DFT results

Task: estimate the rev-vdW-DF2 result for a nanosheet of SnPb3O4 (tin lead oxide) in No. 107 (2 monolayers).
Answer: effective mass of electrons 0.51 mₑ

Q: What does GGA-PBE give for LiAgNb2O6 (lithium silver niobium oxide) in No. 146?
A: The effective mass of electrons is 2.00 mₑ.

Task: estimate the r²SCAN result for Ti2AgNaRb2O6 in No. 5.
Answer: effective mass of electrons 1.10 mₑ

Q: What does GGA-PBE give for Na2ZnGeO4 in C2/m?
A: The effective mass of electrons is 0.31 mₑ.

Task: estimate the GGA-PBEsol result for GaAlBiScO6 in No. 146.
Answer: effective mass of electrons 0.71 mₑ

Task: estimate the LDA result for Zn4HgCdMg6O12 in No. 1 (remark: doubtful: the cell isn't fully relaxed).
Answer: effective mass of electrons 0.23 mₑ

Q: What does GGA-PBEsol give for LaSi2NbO8 in I-4m2 (remark: doubtful)?
A: The effective mass of electrons is 3.53 mₑ.

Q: What does GGA-PBEsol give for Ti2GeO6 in No. 5 (remark: doubtful)?
A: The effective mass of electrons is 1.83 mₑ.

Q: What does RPBE give for Ge2SnN4 in No. 122?
A: The effective mass of electrons is 0.14 mₑ.

Task: estimate the RPBE result for ScIn2Al3N6 (scandium indium aluminum nitride) in No. 156.
Answer: effective mass of electrons 0.26 mₑ

Task: estimate the rVV10 result for AlInGa4N6 in Cmm2.
Answer: effective mass of electrons 0.12 mₑ

Q: What does GGA-PBEsol give for Nb2Al2SrBa3O12 in No. 107 (remark: doubtful)?
A: The effective mass of electrons is 0.41 mₑ.

Q: What does PBE+D3(BJ) give for a nanosheet of Ge2CO2 in No. 119 (1-layer slab)?
A: The effective mass of electrons is 0.33 mₑ.

Q: What does r²SCAN give for ScIn3O6 (scandium indium oxide) in No. 8?
A: The effective mass of electrons is 0.27 mₑ.

Task: estimate the LDA result for GeSb2S2Te2 in No. 160.
Answer: effective mass of electrons 0.16 mₑ

Q: What does GGA-PBE give for Zn2Cd2SeS3 in No. 42?
A: The effective mass of electrons is 0.12 mₑ.

Q: What does LDA give for a sheet of WMoS3Se in Pm (3 layers) (remark: doubtful)?
A: The effective mass of electrons is 0.51 mₑ.

Q: What does r²SCAN+D4 give for a nanosheet of ordered Sb2Se1.5Te1.5 in No. 6 (2 monolayers)?
A: The effective mass of electrons is 0.14 mₑ.

Q: What does PBE+D3(BJ) give for a sheet of 3R-MoS2 in R3m (1 layer)?
A: The effective mass of electrons is 0.47 mₑ.

Task: estimate the LDA result for Sc3InGa2N6 (scandium indium gallium nitride) in No. 156.
Answer: effective mass of electrons 0.28 mₑ

Task: estimate the PW91 result for PbBaSO5 in No. 8.
Answer: effective mass of electrons 0.80 mₑ

Q: What does PBE+D3(BJ) give for 3R-MoSSe in R3m?
A: The effective mass of electrons is 0.59 mₑ.

Task: estimate the r²SCAN+D3(BJ) result for a sheet of alpha-ZrNI in Pmmn (1 layer).
Answer: effective mass of electrons 0.30 mₑ

Q: What does GGA-PBEsol give for AlInGa2O6 (aluminum indium gallium oxide) in No. 146?
A: The effective mass of electrons is 0.24 mₑ.